| compound | space group | system | method | remark | result |
|---|---|---|---|---|---|
| Ag_3/h-BN monolayer | - | lowest form found, unreacted with the surface | r2SCAN+rVV10 | this method missed its lab check | binding energy per atom relative to isolated adatoms (positive = bound) 0.93 eV; energy required to detach a single atom from the cluster onto the bare surface as an isolated adatom 1.01 eV; formation energy per atom relative to the bulk metal 1.95 eV; cohesive energy per atom of the adsorbed cluster, including its bonding to the surface, vs. free atoms (positive = bound) 1.22 eV |
| low-cristobalite SiO2(101) (single-silanol coverage: 4.9 nm⁻²) | - | band of the O-H stretch of weakly hydrogen-bonded OH bonded to Si (one mode per cell) at the reacting site before the step O-H* + Ru(EtCp)(dmpd) → O-Ru(EtCp)* + Hdmpd (dmpd = 2,4-dimethylpentadienyl), 1.6 nm² cell | r2SCAN+rVV10 | such values missed their lab check in r2SCAN+rVV10 | harmonic vibrational frequency 3697 1/cm; harmonic vibrational frequency upon H-to-D isotopic substitution 2693 1/cm |
| antipolar orthorhombic (Pbca) HfO2 with Mg on 3.12% of the cation sites and compensating vacancies on 1.56% of the O sites | - | clamped to the polar phase's (001) plane at -1% biaxial strain, in its own lowest orientation, one quasi-random Hf31MgO63 cell | HSE06 on r2SCAN+rVV10 geometries | not checked against measurements | calculated E_g (counting any defect levels) 5.5 eV |
| bare (0001)-oriented ruthenium surface | - | ordered monolayer of the alcohol C4H10O (R-OH → RO* + ½ H2, R = butyl), 4.54 molecules per nm², 2 per cell | r2SCAN+rVV10 on rev-vdW-DF2 geometries | not checked against measurements | per-molecule reaction energy ΔE_r (from the uncoated surface and gaseous reactant, ΔE_r < 0 favorable) -1.11 eV; bare-substrate work function 5.16 eV |
| otherwise clean Si(001)-2×1, calculated in a cell of four dimers | - | reaction Cl* + H* → HCl(g) (recombinative desorption) at the two atoms of one dimer (Si-Cl and Si-H), 1.18 nm² cell | RPBE//r2SCAN+rVV10 | r2SCAN+rVV10 missed its lab check on barriers; no saddle was found | activation energy barrier (E_a) 2.32 eV |
| Ge (Fd-3m) doped with 1.56 at.% substitutional Sb (6.8×10²⁰ cm⁻³) | - | periodic array of neutral dopants, at the undoped r2SCAN lattice, no spin-orbit coupling, conduction band edge taken at L | r²SCAN | not checked against measurements | CBM-referenced Gamma-valley energy of the dopant-free host -0.062 eV; Δ(E_Γ − E_c) of the Γ conduction valley on doping 0.020 eV; CBM-referenced energy of the pristine host's conduction valley at 0.81 of the Γ→X path 0.346 eV; Δ(E_valley − E_c), doped minus undoped, for the CB valley at 0.81 of Γ→X -0.017 eV |
| W (110), bare | - | reaction CoCp2 → C10H9Co* + H* (by C-H scission; CoCp2 = bis(cyclopentadienyl)cobalt), 1.13 nm² cell | r2SCAN+rVV10 | this method missed its lab check on barriers | transition-state energy referenced to the reactants at infinite separation -3.63 eV |
| InGaZnO4 (IGZO) | P2/m | tin–fluorine defect pair (Sn_Ga–F_i), with its cations ordered, in its lowest form at each charge | r²SCAN | one charge would lose its carrier to a band; not checked against measurements | (+/0) thermodynamic transition level above the valence band edge -0.16 eV; pressure coefficient of ε(+1/0) − E_V -30 meV/GPa; rate of change with pressure of E_C − E_T for the (+1/0) level 50 meV/GPa |
| Mo cluster with 4 atoms on Pt(111) | - | unreacted with the surface | RPBE | the same calculation in r2SCAN+rVV10 missed its lab check | energy of the heaped or upright form less the flat-lying form 1.13 eV |
| hydroxylated anatase TiO2(001), with 4.7 terminal OH per nm² | - | F atom (in C2F3O2; bonded to C; one of 3 alike) of the adsorbed product of the step OH* + CF3COOH → O2CCF3* + H2O, coverage 0.78 per nm² | HSE06 ΔSCF on r2SCAN+rVV10 geometries | not checked against measurements; the real surface's full reconstruction is left out; the product may have lower forms | ΔE_B(F 1s) relative to C-bonded F in CF3COOH gas -1.19 eV |
| amorphous indium-zinc oxide (1:2 In:Zn) | - | O atom (bonded to 3 In; to 3 In and 1 Zn without the defect; 2.77 Å from the defect) at an O vacancy holding one H (charge +1; as H on metal; the missing O was bonded to 1 In and 3 Zn; nearest metals Zn at 1.6 Å, Zn at 2.3 Å, In at 2.3 Å, Zn at 2.9 Å and Zn at 3.6 Å) | r²SCAN | such values missed their lab check; a learned potential made the glass; includes a lasting rearrangement of the glass | electric quadrupole coupling constant C_Q of the O-17 nucleus 1.81 MHz; η (EFG) 0.38 |
| amorphous indium-gallium oxide (2:1 In:Ga) | - | O atom (bonded to 4 In; 2.34 Å from the defect) at interstitial H (charge -1; as a hydroxyl; nearest metals Ga at 2.4 Å, In at 2.6 Å, In at 2.6 Å, Ga at 2.8 Å and In at 2.9 Å) | HSE06 on r2SCAN geometries | such values missed their lab check; a learned potential made the glass; metals trap two of the electrons, and in HSE06 such forms are almost never as stable as charge +1 | electric quadrupole coupling constant C_Q of the O-17 nucleus 2.07 MHz |